Computed values

* solid Sn(C12H28NP2SeTe)2 (C12H28NP2SeTe has SMILES CC(C)P(=[Se])(N=P([Te-])(C(C)C)C(C)C)C(C)C), molecular crystal, space group P21/c, 4 formula units per primitive cell: PBE0-D4//rev-vdW-DF2 (remark: the same calculation in rev-vdW-DF2 missed its lab check on differences between like compounds) electronic sublimation energy (no vibrational corrections) 191.2 kJ/mol, heat of sublimation at 298 K (approximated as static energy − 2RT) 186.2 kJ/mol, ΔE_disp (D4 part of the static sublimation energy) 215.2 kJ/mol
* solid La(C12H19N2)3 (C12H19N2 has SMILES CC(C)N=C(C#CC1CC1)[N-]C(C)C), molecular crystal, space group P-1, 2 formula units per primitive cell, hypothetical packing copied from the Ho analogue, an ordered model of a disordered crystal: r²SCAN-D4//rev-vdW-DF2 (remark: the same calculation in rev-vdW-DF2 missed its lab check on differences between like compounds) electronic sublimation energy (no vibrational corrections) 174.6 kJ/mol, heat of sublimation at 298 K (approximated as static energy − 2RT) 169.6 kJ/mol, ΔE_disp (D4 part of the static sublimation energy) 124.0 kJ/mol
* solid Fe(C16H28P)2 (C16H28P has SMILES CCCc1[p-]c(CCC)c(CCC)c1CCC), molecular crystal, space group P21/c, 4 formula units per primitive cell, an ordered model of a disordered crystal: rev-vdW-DF2 (remark: this method missed its lab check on differences between like compounds; this functional's sublimation energies depend on the pseudopotentials) electronic sublimation energy (no vibrational corrections) 181.8 kJ/mol, heat of sublimation at 298 K (approximated as static energy − 2RT) 176.8 kJ/mol, energy cost of breaking up the lattice into free molecules without geometry relaxation 193.1 kJ/mol, energy of the gas-phase optimised molecule relative to the isolated molecule in its crystal conformation -11.3 kJ/mol
* solid Gd(C13H28N3)3 (C13H28N3 has SMILES CC(C)N=C([N-]C(C)C)N(C(C)C)C(C)C), molecular crystal, space group P21/c, 4 formula units per primitive cell, hypothetical packing copied from the Ce analogue: r²SCAN+rVV10//rev-vdW-DF2 (remark: the same calculation in rev-vdW-DF2 missed its lab check on differences between like compounds) electronic sublimation energy (no vibrational corrections) 182.9 kJ/mol, heat of sublimation at 298 K (approximated as static energy − 2RT) 178.0 kJ/mol
* the sublimation 1/2 Ti2(C11H17)2F6(s) → TiC11F3H17(g) (C11H17 has SMILES CCc1c(C)c(C)[c-](C)c1C), molecular crystal, space group P21/c, 8 formula units per primitive cell: r²SCAN+rVV10//rev-vdW-DF2 (remark: the same calculation in rev-vdW-DF2 missed its lab check on differences between like compounds) electronic sublimation energy (no vibrational corrections) 125.1 kJ/mol, heat of sublimation at 298 K (approximated as static energy − 2RT) 120.1 kJ/mol
* solid Co(C9H21Si2)2 (C9H21Si2 has SMILES C[Si](C)(C)C=C[CH-][Si](C)(C)C), molecular crystal, space group P21/c, 4 formula units per primitive cell: r²SCAN-D4//rev-vdW-DF2 (remark: the same calculation in rev-vdW-DF2 missed its lab check on differences between like compounds) electronic sublimation energy (no vibrational corrections) 110.4 kJ/mol, heat of sublimation at 298 K (approximated as static energy − 2RT) 105.4 kJ/mol, ΔE_disp (D4 part of the static sublimation energy) 83.4 kJ/mol
* bulk crystalline Pb(C4H10NS)2, C4H10NS written in SMILES as CN(C)CC[S-], molecular crystal, space group P212121, 4 formula units per primitive cell: r²SCAN+rVV10//rev-vdW-DF2 (remark: the same calculation in rev-vdW-DF2 missed its lab check on differences between like compounds) electronic sublimation energy (no vibrational corrections) 133.3 kJ/mol, enthalpy change on sublimation at 298 K 129.6 kJ/mol
* sublimation K4(OSiMe3)4(s) → K4(OSiMe3)4(g), molecular crystal, space group F-43c, 2 formula units per primitive cell: rev-vdW-DF2 (remark: this method missed its lab check on differences between like compounds; this functional's sublimation energies depend on the pseudopotentials) electronic sublimation energy (no vibrational corrections) 194.4 kJ/mol, enthalpy change on sublimation at 298 K 187.3 kJ/mol, energy cost of breaking up the lattice into free molecules without geometry relaxation 217.9 kJ/mol, energy of the gas-phase optimised molecule relative to the isolated molecule in its crystal conformation -23.5 kJ/mol